Computed values

Q: What does r²SCAN give for ZrTaGaC (space group P3m1)?
A: The heat of formation is -0.7 eV atom⁻¹.

Task: estimate the PBEsol result for Pt2Cu3 (space group R-3m).
Answer: heat of formation 0.0 eV atom⁻¹

Task: estimate the PBEsol result for monoclinic AgO (remark: doubtful: two programs disagree under PBEsol).
Answer: heat of formation -0.1 eV atom⁻¹
When AgO (P21/c) is measured, the formation enthalpy is -5.8 kcal/mol for Ag2O2 (298 K).

Task: estimate the r²SCAN result for TaW5Nb (space group Fmm2).
Answer: heat of formation -0.1 eV atom⁻¹

Task: estimate the r²SCAN result for NbNi3 (space group P63/mmc).
Answer: heat of formation -0.3 eV atom⁻¹
Experimentally, NbNi3 (δ) has a formation enthalpy of -130 kJ/mol.

Q: What does PBEsol give for Au5InF8 (space group R-3m)?
A: The heat of formation is -0.7 eV atom⁻¹.

Task: estimate the SevenNet-0 (machine-learned potential) result for TaW4Ru4 (space group I4/mmm).
Answer: heat of formation -0.2 eV atom⁻¹

Task: estimate the RPA@PBEsol result for MnRu2Sb (space group Fm-3m) (remark: doubtful: it includes the strain energy of another functional's geometry).
Answer: heat of formation -0.2 eV atom⁻¹

Q: What does WC give for MgCdHgS3 (space group C2221) (remark: doubtful: it includes the strain energy of another functional's geometry)?
A: The heat of formation is -0.7 eV atom⁻¹.

Task: estimate the r²SCAN result for AuAgCu2In (space group R3m).
Answer: heat of formation 0.1 eV atom⁻¹

Task: estimate the SevenNet-l3i5 (machine-learned potential) result for W3CP (space group Cmcm) (remark: doubtful: it relaxed to a cell whose proportions differ from the given one's by over 8%).
Answer: heat of formation -0.1 eV atom⁻¹

Q: What does SCAN+rVV10 give for MgCd3SeTe3 (space group R3m) (remark: doubtful: it includes the strain energy of another functional's geometry)?
A: The heat of formation is -0.6 eV atom⁻¹.

Q: What does MS2 give for HfZrNb2Ga2 (space group P4/mmm) (remark: doubtful: it includes the strain energy of another functional's geometry)?
A: The heat of formation is -0.5 eV atom⁻¹.

Task: estimate the PET-MAD-S 1.6 (machine-learned potential) result for Ba2Zn2AsSbF2 (space group P4mm).
Answer: heat of formation -2.1 eV atom⁻¹

Task: estimate the HSE06 result for ScAuGa (space group P-62m).
Answer: heat of formation -0.8 eV atom⁻¹

Task: estimate the r²SCAN+rVV10 result for La2RhIn4Pb2 (space group I4/mmm) (remark: doubtful: it includes the strain energy of another functional's geometry).
Answer: heat of formation -0.6 eV atom⁻¹